[ωB97M-V//ωB97X-D3(BJ)] the gas-phase ion-pair formation e⁻ + SiMe3(OCH2CF3) → SiMe2(OCH2CF3)⁺ (rearranged) + CH3⁻ + e⁻ (remark: not checked against measurements): thermochemical threshold energy at 0 K = 9.82 eV
[CCSD(T)//ωB97X-D3(BJ)] the gas-phase dissociative electron attachment e⁻ + BH(OEt) → BH + OEt⁻ (remark: not checked against measurements): thermochemical threshold energy at 0 K = 3.34 eV